Calculations on InVI$_{4}$ (space group C2/m, no. 12) with r²SCAN+U+rVV10 yield a states at Fermi level with spin-orbit coupling of 0.25 per eV per atom.

Calculations on interstitial Al in ordered In$_{0.25}$Al$_{0.75}$N (space group Cm, no. 8) with HSE06 (remark: further charges may be stable) yield a transition level above valence band (+1/0) of 3.46 eV and a transition level below conduction band (+1/0) of 0.04 eV.

Calculations on a random alloy of Cd0.629Zn0.371Se (space group F-43m) with HSE06 yield a calculated band gap of 1.79 eV.

Calculations on the Ag$_{2}$ZrTe$_{3}$(20$\bar{1}$) surface (space group C2/m, no. 12) (Te-terminated, with Te and Zr beneath, from the bulk band edges) with HSE06 yield an electron affinity of 4.37 eV.